DFT results

According to r2SCAN+U, CrGeMoO6 [#102] has an E(VB) − E(VB−1) in the spin channel of the valence-band maximum of 0.45 eV.

At the r2SCAN level, La2Mg4NiIr [Amm2] shows a ΔHf of -0.35 eV per atom.